With GGA-PBEsol, we obtain for IrRh₅Co₄ in #65 (remark: not the ground state) a computed bandgap energy of 0.00 eV.

With HSE, we obtain for Y2CuAu in Fm-3m (on the lattice of Y2CuGa) a density of states N(E) averaged over approximately E_F ± 0.2 eV of 0.409 states/eV per atom and an average Fermi velocity of 6.238 10⁵ m/s.

With GGA-PBEsol, we obtain for half-Heusler LiAlSn an incompressibility of 48 GPa.

With HSE, we obtain for HfScCoNi in Amm2 a V/N of 15.8 Å3/atom.

Calculations on CuPS in #62 with AM05 yield a density of states N(E) averaged over approximately E_F ± 0.4 eV of 0.111 states/eV per atom.

Calculations on Pt₅Sn in #189 with GGA-PBEsol (remark: without LO-TO splitting) yield an ω_max(Γ) of 179 1/cm.

Calculations on TaW₂Nb₂ in #139 with r²SCAN yield an E_form of -0.06 eV per atom.

With GGA-PBEsol, we obtain for Al₆P₅As in #115 a transverse acoustic velocity v_T in polycrystalline form of 4.141 km/s and a Debye temperature from elastic constants of 498.9 K.